When ZrNbCo$_4$ (F$\bar{4}$3m, cubic) is calculated with PBEsol (remark: doubtful), the largest spin moment on one atom is 0.106 μB. We ran r²SCAN on CsRbNiBi2 (Cmcm) (remark: doubtful: the gap is so narrow that the bands may be inverted) and found that its electron effective mass is 0.31 m_e. When Fe2Pt3Ni (P4/mmm) is calculated with r²SCAN, the magnetic moment is 1.4 μB/atom. We ran r²SCAN on an I substitutional on Se (next to 2 Cd and 2 Mg) in MgCd$_2$SeTe$_2$ (P1, triclinic) (1 out of 6) and found that its calculated widest gap near the Fermi level is 1.500 eV and its calculated gap between filled and empty levels is 0.000 eV. When a two-dimensional crystal of SiSe$_2$ (P$\bar{4}$m2, tetragonal) (1-layer slab) is calculated with r2SCAN+D3(BJ), the cleavage energy is 0.3 J/m2. We ran r²SCAN on Ta$_2$Cr$_3$Fe (R$\bar{3}$m, rhombohedral) (remark: doubtful) and found that its formation energy is 0.1 eV/atom. We ran MACE-MPA-0 (machine-learned potential) on Mg$_7$Sn (I4/mmm, tetragonal) and found that its formation energy is 0.0 eV/atom. We ran rev-vdW-DF2 on an In substitutional on Si (site 2 of 7) in ordered Ge$_{3.5}$Si$_{3.5}$C (P1, triclinic) (1 out of 14) (remark: doubtful: it includes the strain energy of another functional's geometry) and found that its substitution energy is 1.1 eV. We ran r²SCAN on the (110) surface of half-Heusler MgCuSb (F-43m) (8.7 Å film) and found that its mean distance to the nearest neighbour is 2.604 Å, its distance between the film's outermost nuclei is 6.717 Å and its shortest distance between two atoms is 2.504 Å. We ran SCAN+rVV10 on Cd substituting for Zn in LiZn2GaS4 (I-42m) (1 in 8) (remark: doubtful: it includes the strain energy of another functional's geometry) and found that its substitution energy is 0.5 eV. We ran r2SCAN+rVV10 on an Al substitutional on Ni (site 1 of 3) in Mg$_3$Ni$_5$O$_8$ (R$\bar{3}$m, rhombohedral) (1 out of 10) (remark: not the ground state; doubtful: it includes the strain energy of another functional's geometry) and found that its substitution energy is -3.3 eV. We ran PBEsol on a neutral missing S atom (site 1 of 2) in Mg$_3$S$_2$Se (Cc, monoclinic) (relative to the pure elements, supercell of 72 atoms) and found that its formation energy is 4.2 eV. When the (010) surface of Cd5SSe2Te2 (Cm) (8.8 Å film) is calculated with PBEsol+D3, the electron affinity is 4.1 eV. We ran r²SCAN on a neutral missing Cs atom in CsLaTe$_2$ (P6$_3$/mmc, hexagonal) (cell size N$_{atoms}$ = 32) and found that its mean outward shift of the defect site's first shell of neighbours is 0.035 Å and its largest shift of a host atom is 0.040 Å. We ran r²SCAN on a Te substitutional on Cu in chalcopyrite-type CuPN$_2$ (1 out of 8) and found that its substitution energy is 6.4 eV. We ran r²SCAN on baddeleyite-type ScOF(010) surface (7.7 Å slab) and found that its ionization potential is 4.0 eV.